With r2SCAN, we obtain for Ti8O13 in R-3 a ΔH_f of -3.2 eV atom⁻¹.
Calculations on the (01-11) surface of Cr5Ga in P-3m1 with r2SCAN yield a surface energy σ of 2.4 J m-2.
Calculations on the (101) surface of Ta6Mo5Fe in Immm with r2SCAN yield a WF of 4.1 eV.
Calculations on layered lithium niobite with evGW0 from r²SCAN yield a smallest direct gap from eigenvalue self-consistent GW0 of 2.54 eV.
Calculations on Ni2MnIn in Fm-3m with r²SCAN+DMFT at 600 K with a fixed double counting, paramagnetic yield an E_g (DMFT, paramagnetic) of 0.0 eV, a largest single-axis instantaneous local moment from dynamical mean-field theory of 3.77 Bohr magnetons and a largest persistent on-site moment along one axis in the paramagnetic DMFT solution of 3.63 Bohr magnetons.
With r²SCAN+rVV10, we obtain for the (010) surface of AgHgSbSe2 in P21/m an IP of 5.2 eV.
Calculations on ordered ZnSiAs0.5P1.5 in C2 with GW (G0W0 from HSE06) yield a calculated band-gap energy of 2.2 eV.
Calculations on Ti5TaN6 in C2/m with r2SCAN yield a ΔH_f of -1.8 eV atom⁻¹.
Calculations on Sr3CuRhO6 in C2/c with PBEsol+DMFT at 600 K yield a relative DMFT spectral weight of the magnetic ions at the poorer gap edge (taken as 0 for no gap or a gap set by a wide band) of 60 %.
With r2SCAN, we obtain for M-gadolinium niobate a net magnetization of 0.0 Bohr magnetons per atom.
With DD-r²SCANH with spin-orbit coupling, we obtain for Hg2CdZnS4 in I-42m a calculated band-gap energy of 1.6 eV.
With r2SCAN, we obtain for the (10-14) surface of CsMgH3 in R-3m a surface energy σ of 0.3 J m-2.